Au2Sr2Ge3 [Cmcm]
functional: PET-OMat-S (machine-learned potential)
remark: without LO-TO splitting
highest Γ-point phonon frequency: 243 1/cm

Zn4ScLa3 [P4/mmm], substitutional titanium on the scandium site (Ti_Sc), site fraction 1/4
functional: TM
N(E) within ~0.4 eV of EF: 0.993 states/eV per atom